Computed values

[r²SCAN+rVV10] isolated slab with 4 metal-atom layers built from bulk ferroelectric Pca21 HfO2 in the (001) orientation, polar axis c, 1×2 cell, with 1 × (O²⁻ added on the positive face and O²⁻ taken off on the negative face) per 52 Å² cell (remark: not checked against measurements; it may have no barrier to the lower form; only metastable): average bond length of 2-fold coordinated O at the negative polar surface = 2.00 Å, Bader charge averaged over O atoms bound to 2 cations on the face with negative polarization charge = -1.23 e, average bond length of 3-fold coordinated O at the negative polar surface = 2.14 Å, Bader charge averaged over O atoms bound to 3 cations on the face with negative polarization charge = -1.33 e, average bond length of 4-fold coordinated O at the negative polar surface = 2.21 Å, Bader charge averaged over O atoms bound to 4 cations on the face with negative polarization charge = -1.36 e